Simulation summary

When a short-circuited Pd(001)/PbZr0.5Ti0.5O3(001)/Pd(001) capacitor with a tetragonal P4mm film (16 cation planes thick, ending in (Zr,Ti)O2 below and PbO above, ordered alloy, fcc Pd strained to fit the film, single domain, polarized away from the top interface, at the interface that the polarization points toward) is calculated with r2SCAN+rVV10 (remark: not checked against measurements; an interface reacted), the number of contacts per unit area between film Ti and electrode Pd atoms is 12.6 per nm², the shortest Ti(film)–Pd(electrode) distance is 2.84 Å and the average length of interfacial contacts between Ti atoms of the film and Pd atoms of the electrode is 2.84 Å.